First-principles data

MEAM (force field) predicts that the Fe-Co-Ni compound Fe5CoNi (R3m) has a bulk modulus of 183 GPa.
HSE03 gives the Mn-Pt-Au compound MnPtAu2 (P4/mmm) (remark: not the ground state) a calculated band gap of 0.00 eV.